Calculated properties

formula	space group	case	theory	density of states within about 0.4 eV of the Fermi level [states/eV per atom]
Pt$_{2}$Au$_{2}$Cu$_{3}$	P$\bar{1}$, no. 2	neutral platinum antisite on the gold site ($\mathrm{Pt_{Au}}$), 28-atom supercell	SOGGA	0.510